First-principles data

At the r2SCAN+rVV10 level, a surface O atom (bonded to H and Si, and to Ga of the adsorbate; 0.1 Å above the adsorbate-free surface's top heavy atom) beside intact adsorbed Ga(NMe2)3 on (101) surface of α-cristobalite SiO2 with a single-silanol density of 4.9 nm⁻² (adsorbate coverage of 0.61 per nm²) (remark: at best metastable, as a reacted form is lower) shows a r(O-H) of 0.98 angstrom, a r(O-Si) of 1.66 angstrom and an O(surface)-Ga(adsorbate) bond distance of 2.08 angstrom.